Computed values

[SG4] Hf20Pd11Pt [I4/mmm]: density of states within about 0.4 eV of the Fermi energy = 0.777 states/eV per atom
[HSE12s] Pd2NiAu [R-3m], (11-20) surface, 5.5 Å film: net spin moment = 0.48 μ_B/atom
[r²SCAN-L] HfCu2Si2 [I4/mmm], Pb dopant on a Si site, substituted fraction x = 1/10: density of states within about 0.4 eV of the Fermi energy = 0.301 states/eV per atom
[r2SCAN] Hf2Zr3N4 (10-11) [P-3m1], thickness t = 8.2 Å: density of states within about 0.2 eV of the Fermi energy = 0.370 states/eV per atom
[r²SCAN+D3(BJ)-ATM] Nb3Ge [Cmcm]: formation enthalpy = -0.31 eV/atom
[r2SCAN] pyrite-type SiN2: computed bandgap = 5.76 eV
[r2SCAN] iron(III) titanate [C2/c], Co dopant on a Fe site, substituted fraction x = 1/8: net spin magnetization integrated over the cell = 1 μ_B, largest atomic spin magnetic moment = 3.837 μ_B
[PET-OMat-S (machine-learned potential)] Hg3Zn2S5 [Cm]: atomic volume = 24.0 Å3/atom
[r2SCAN] ferrous sulphate [Pnma]: largest atomic spin magnetic moment = 3.527 μ_B; vs experiment: FeSO4 (CrVO4 type, Cmcm): ordered moment 4.1 μB (for Fe)
[r2SCAN] CrGe2 [Pnma], (001) surface, 12.3 Å film (remark: doubtful: this method may have relaxed the cell to another structure than the given one): density of states within about 0.2 eV of the Fermi energy = 0.379 states/eV per atom, spin polarization around the Fermi energy = 18.47 %
[HISS] MgSnGe2O6 (001) [C2/c], thickness t = 8.0 Å: electron affinity χ = 3.17 eV
[r2SCAN] FeCoNi3 [I4mm]: net spin moment = 1.36 μ_B/atom
[PBEsol+D3(BJ)] SnGeS2Se2 [Cm], two-dimensional crystal, 1 ML (remark: doubtful): electron affinity χ = 5.41 eV
[HSEsol] Al4As3Sb [I212121]: computed largest spacing between adjacent energy levels near the Fermi level = 1.843 eV, computed highest occupied to lowest unoccupied eigenvalue gap = 1.843 eV
[PET-OMAD-S (machine-learned potential)] PtPd4Ag4 [I4/mmm]: atomic volume = 15.4 Å3/atom
[r²SCAN+rVV10] Y5Ni2As [Fmmm], neutral As interstitial, 32-atom cell: density of states within about 0.4 eV of the Fermi energy = 0.794 states/eV per atom